Computed values

RbBr2I in P4/mmm
functional: PBEsol
elastic constant C11: 10.30 GPa
elastic constant C12: 6.24 GPa
elastic constant C13: -0.45 GPa
elastic constant C33: 57.81 GPa
elastic constant C44: -1.40 GPa

Cu$_{2}$GePbS$_{4}$ in I$\bar{4}$, (001) in-plane biaxial strain of +2.4%
functional: PET-MAD-S 1.6 (machine-learned potential)
lowest optical phonon at the zone centre (negative if imaginary): 39.71 cm⁻¹

PbSSeZn in R3m
functional: vdW-DF-cx
theoretical smallest direct gap: 1.529 eV

CGeSi$_{2}$ in P$\bar{6}$m2, pressure: 1 GPa
functional: GFN1-xTB (tight binding)
volume: 24 Å³ per atom

HfO$_{9}$Sr$_{3}$Ti$_{2}$ in P4/mmm, under uniaxial strain of -1.2% in the [001] direction
functional: r2SCAN
mean transverse strain: 0.257 %

TiSeTe, sheet, on the lattice of ZrSeTe
functional: PBE
ionization potential: 5.0 eV

nickel disilicide in Fm$\bar{3}$m, uniaxial ε_[001] = +2.4%, ε$_{⊥}$ = 0
functional: PBE
mean distance to the nearest neighbour: 2.376 Å
shortest distance from Ni to its first shell of neighbours: 2.376 Å
longest distance from Ni to its first shell of neighbours: 2.376 Å

CuAu-ordered copper indium sulfide
functional: PET-OMAD-S (machine-learned potential)
elastic constant C44: 32.28 GPa
Poisson's ratio (Hill average): 0.354
longitudinal speed of sound in a polycrystal: 4.641 km/s
transverse speed of sound in a polycrystal: 2.205 km/s
elastic Debye temperature: 268.6 K
observed: CuInS2 (chalcopyrite, I-42d): Debye temperature 273 K (low-temperature limit, T to 0 K)

AlScTa2O8 in P2, +1% uniaxial strain along [001]
functional: PBEsol
mean electron mass: 1.72 electron masses

Cd$_{3}$SeTe$_{2}$ in P3m1, under uniaxial strain of +1% in the [1$\bar{1}$00] direction
functional: PBE0@PBE
theoretical band gap: 1.6 eV

Al$_{3}$CoIr$_{2}$ in C2/m, uniaxial ε_[010] = +2.4%, ε$_{⊥}$ = 0
functional: PBE
largest spin moment on one atom: 0.198 μB

Cu2Sc3GaO8 in R-3m, -3% biaxial strain in the (11-20) plane
functional: r2SCAN
volume: 11 Å³ per atom

ordered GaP$_{0.5}$Sb$_{0.5}$ in Ima2
functional: LDA
remark: doubtful: it includes the strain energy of another functional's geometry
energy relative to the R3m order: -6.275 meV/atom

ordered Ba$_{0.5}$Sr$_{0.5}$ZrO$_{3}$ in Amm2, under +1.12% shear between [100] and [010]
functional: PBE
remark: doubtful
hole mass (harmonic mean over directions): 1.333 m_e

BrF$_{6}$Na in R$\bar{3}$
functional: vdW-DF-C09
volume: 13 Å³ per atom

Li$_{7}$O$_{6}$Ti in R3
functional: r2SCAN
remark: doubtful: it includes the strain energy of another functional's geometry
energy of formation: -2.3 eV per atom

crednerite CuMnO$_{2}$, under uniaxial strain of -1.5% in the [010] direction
functional: PBEsol
remark: doubtful
mean transverse strain: 0.340 %

Co2Ir2GeSi3 in Pm
functional: SevenNet-l3i5 (machine-learned potential)
remark: without LO-TO splitting
top optical phonon: 400 cm⁻¹

Sr2TiRuO6 in I4/m, +0.8% biaxial strain in the (001) plane
functional: LAK
net moment: 0.2 μB per atom

ordered Hf$_{0.5}$Zr$_{0.5}$Si$_{0.5}$Ge$_{0.5}$Te$_{4}$, nanosheet
functional: revPBE
remark: doubtful
electron affinity: 3.9 eV

ordered In$_{0.5}$GaAl$_{0.5}$O$_{3}$ in R3
functional: PW91
theoretical band gap: 2.7 eV

Ba$_{2}$O$_{6}$SnZr in Fm$\bar{3}$m
functional: PW91
energy of formation: -3.0 eV per atom

GaO$_{3}$Sc in R32, (0001) in-plane biaxial strain of +2.4%
functional: B3LYP+D3(BJ)
theoretical smallest direct gap: 5.208 eV

ordered Nb$_{0.5}$Ta$_{0.5}$SSe in P3m1, (0001) in-plane biaxial strain of +3%
functional: rev-vdW-DF2
theoretical band gap: 0.0 eV

zinc-blende aluminum phosphide in F$\bar{4}$3m
functional: PBEsol+D3
shear modulus (Hill average): 45.11 GPa
Young's modulus (Hill average): 115.5 GPa
elastic constant C11: 127.4 GPa
elastic constant C12: 67.45 GPa
elastic constant C44: 59.37 GPa

Ca$_{3}$O$_{4}$V in Pm$\bar{3}$m
functional: PET-OMat-S (machine-learned potential)
volume: 13 Å³ per atom

La2Pt3Pd3 in P-4m2, +2% biaxial strain in the (100) plane
functional: LDA
volume: 18 Å³ per atom

CoFeNiTi in Pmm2
functional: r2SCAN
remark: doubtful: it includes the strain energy of another functional's geometry
energy of formation: -0.2 eV per atom

MgNiS2 in Fd-3m
functional: rVV10
density of states within about 0.4 eV of the Fermi level: 0.451 states/eV per atom
spin polarisation near the Fermi level: 7.27 %
largest spin moment on one atom: 1.037 μB

copper indium diselenide in P3m1, (0001) in-plane biaxial strain of +1%
functional: PBEsol
lattice constant a: 4.108 Å
lattice constant c: 6.681 Å
density: 5.718 g/cm³
mean distance to the nearest neighbour: 2.461 Å
shortest distance from Se to its first shell of neighbours: 2.408 Å
longest distance from Se to its first shell of neighbours: 2.676 Å
observed: unstrained CuInSe2 (chalcopyrite, I-42d): density 5.77 g/cm³

ordered PbS$_{0.5}$Te$_{0.5}$ in C2
functional: revPBE
remark: doubtful: it includes the strain energy of another functional's geometry
energy relative to the C2/m order: 1.226 meV/atom

ordered Hf$_{0.75}$Zr$_{0.25}$O$_{2}$ in I$\bar{4}$2m, under uniaxial strain of +2% in the [001] direction
functional: vdW-DF-cx
mean electron mass: 0.90 electron masses